At the BEEF-vdW level, SnGe3Si6 (No. 44) (+3% biaxial strain in the (100) plane) (remark: doubtful: the gap is so narrow that the bands may be crossed or inverted) shows a computed minimum direct band gap of 0.034 eV.

According to DFT-LDA, 2H-SiC has a computed minimum direct band gap of 3.906 eV. In experiments on SiC (3C, F-43m), the smallest direct gap is 6.0 eV (298 K).

At the HSE06 hybrid DFT level, Pb4Mg2TeSSe4 (No. 12) shows a computed minimum direct band gap of 0.929 eV and a hole effective mass mh* harmonically averaged over directions of 0.208 m₀.

At the HSE06 hybrid DFT level, CuK4RbO2S (No. 123) shows a computed minimum direct band gap of 2.724 eV.

According to DFT-LDA, AlBAs2 (R3m) has a computed minimum direct band gap of 0.525 eV.

At the HSE06 hybrid DFT level, Cd2PbS3 (No. 44) (+1.5% uniaxial strain along [001]) shows a computed minimum direct band gap of 2.660 eV.

According to PBEsol+D3(BJ), Al2GaInN4 (No. 121) (-1.2% biaxial strain in the (001) plane) has a computed minimum direct band gap of 1.899 eV.

According to DFT (PBEsol), half-Heusler PdScSb (+1% biaxial strain in the (001) plane) has a computed minimum direct band gap of 1.150 eV.

According to HSE06 hybrid DFT, Al4InN2P3 (No. 160) (+1% biaxial strain in the (10-10) plane) has a computed minimum direct band gap of 0.444 eV, an energy relative to the unstrained structure of 2.252 meV/atom and a direction-averaged in-plane stress σip (positive for tension) of 2.139 GPa.

At the HSE06+D3 level, Zr3S2Se4 (No. 146) (at 0.5 GPa) shows a computed minimum direct band gap of 1.825 eV.

According to HSEsol, ZnMgSSe (No. 160) (+3% biaxial strain in the (10-10) plane) has a computed minimum direct band gap of 2.280 eV.

At the r2SCAN0 level, Sr3CaS4 (No. 65) shows a computed minimum direct band gap of 4.383 eV.